With GLLB-SC, we obtain for ZrP2S6 (Fdd2, orthorhombic) (remark: doubtful) an average electron effective mass of 2.12 m₀.